DFT results

With DFT-r2SCAN, we obtain for the neutral boron interstitial (B_{i}) in Ge1 Hf1 Ti1 in I4/mmm, No. 139 (30-site supercell) a largest displacement of a host atom of 0.187 Å.
With r²SCAN+D3(BJ), we obtain for the neutral hydrogen interstitial (H_{i}) in Br2 Sr2 Te1 in R-3m, No. 166 (35-site supercell) a largest displacement of a host atom of 0.169 Å.
Calculations on the neutral hydrogen interstitial (H_{i}) in Ru5 Si3 in P63/mcm, No. 193 (32-site supercell) with DFT-r2SCAN yield a largest displacement of a host atom of 0.023 Å.
Calculations on the neutral boron interstitial (B_{i}) in Cr3 Mo5 N8 in Pmm2, No. 25 (32-site supercell) with DFT-r2SCAN yield a largest displacement of a host atom of 0.984 Å.
With DFT-HSE06, we obtain for a neutral F interstitial in InCrGaF6 in C2 (27-atom cell) a largest displacement of a host atom of 1.274 Å.
With rev-vdW-DF2, we obtain for a neutral native tin interstitial (Sn_{i}) in Pt1 S4 Sn1 in P3m1, No. 156 (24-site supercell) (remark: doubtful: the result may have an error that comes from the set-up or the analysis) a largest displacement of a host atom of 2.890 Å.
With DFT-r2SCAN, we obtain for a neutral Rh interstitial in Lu4Rh7Ge6 in Im-3m (34-atom cell) (remark: doubtful: the result may have an error that comes from the set-up or the analysis) a largest displacement of a host atom of 3.230 Å.
With r²SCAN+D3(BJ), we obtain for a neutral native tantalum interstitial (Ta_{i}) in Hf1 Se6 Ta1 Ti1 in P3m1, No. 156 (36-site supercell) a largest displacement of a host atom of 2.942 Å.
Calculations on the neutral lithium interstitial (Li_{i}) in Be1 P2 Sr2 in Cmc21, No. 36 (30-site supercell) with DFT-r2SCAN yield a largest displacement of a host atom of 0.345 Å.
With DFT-r2SCAN, we obtain for a neutral native potassium interstitial (K_{i}) in Au1 K2 Na3 O4 in C2/m, No. 12 (30-site supercell) a largest displacement of a host atom of 0.606 Å.
Calculations on a neutral native selenium interstitial (Se_{i}) in Cd5 Se6 Zn1 in P3m1, No. 156 (36-site supercell) with DFT-r2SCAN yield a largest displacement of a host atom of 1.157 Å.
With r²SCAN+D3(BJ), we obtain for a neutral La interstitial in La2H2Cl3I in P3m1 (32-atom cell) (remark: doubtful: the cells may differ in a second way, such as a distortion that only some of them made, so their differences needn't come from the stated change) a largest displacement of a host atom of 1.478 Å.
With DFT-HSE06, we obtain for a neutral native cadmium interstitial (Cd_{i}) in Cd1 Pb2 Se3 in P-3m1, No. 164 (24-site supercell) a largest displacement of a host atom of 0.573 Å.
With DFT-r2SCAN, we obtain for a neutral native tellurium interstitial (Te_{i}) in As2 Sc7 Te2 in Imm2, No. 44 (33-site supercell) (remark: doubtful: the result may have an error that comes from the set-up or the analysis) a largest displacement of a host atom of 2.630 Å.
Calculations on the neutral argon interstitial (Ar_{i}) in Cd1 In4 Sb4 Se1 in Cm, No. 8 (30-site supercell) with DFT-PBEsol yield a largest displacement of a host atom of 1.684 Å.
With DFT-r2SCAN, we obtain for the neutral hydrogen interstitial (H_{i}) in Ca1 Fe1 Ge2 Mn1 in I-4m2, No. 119 (25-site supercell) a largest displacement of a host atom of 0.233 Å.
Calculations on a neutral Si interstitial in Si5C3 in I-42m (32-atom cell) with DFT-r2SCAN yield a largest displacement of a host atom of 1.103 Å.
Calculations on a neutral native calcium interstitial (Ca_{i}) in Ca1 In9 Sc2 in P4/mmm, No. 123 (24-site supercell) with DFT-r2SCAN yield a largest displacement of a host atom of 2.571 Å.
Calculations on a neutral native copper interstitial (Cu_{i}) in Cu3 Mo1 Te4 in P-43m, No. 215 (32-site supercell) with DFT-r2SCAN yield a largest displacement of a host atom of 0.082 Å.
Calculations on a neutral native arsenic interstitial (As_{i}) in ordered GaP0.375As0.625 in P2, No. 3 (32-site supercell) with DFT-r2SCAN yield a largest displacement of a host atom of 1.233 Å.
With DFT-r2SCAN, we obtain for a neutral native chlorine interstitial (Cl_{i}) in Bi1 Cl6 Cs1 Pb1 in P312, No. 149 (27-site supercell) a largest displacement of a host atom of 1.254 Å.
Calculations on the neutral hydrogen interstitial (H_{i}) in Re1 S8 V1 W2 in Imm2, No. 44 (24-site supercell) with r²SCAN+rVV10 yield a largest displacement of a host atom of 0.170 Å.
Calculations on a neutral vacancy on the oxygen sublattice (V_{O}) (site 4 of 4) in Lu1 O8 Ta2 Y1 in C2, No. 5 (24-site supercell) with DFT-r2SCAN yield a largest displacement of a host atom of 0.241 Å.
With DFT-r2SCAN, we obtain for the neutral nitrogen interstitial (N_{i}) in Ag1 Ge2 Y2 in P4/mbm, No. 127 (30-site supercell) a largest displacement of a host atom of 0.294 Å.